Simulation summary

- MoPt2-type VPt<sub>2</sub>, +2% biaxial strain in (001), no Poisson relaxation: HSE06 calculated VBM–CBM gap 0.00 eV